[DFT-PBE] Ti2N2O (Cc), ε_biax = -3.6% in the (001) plane: computed band gap E_g = 1.56 eV
[DFT (LDA)] Hf2ZrTiO8 (P-4m2), ε_biax = +2.4% in the (001) plane, all other strains zero: computed band gap E_g = 2.02 eV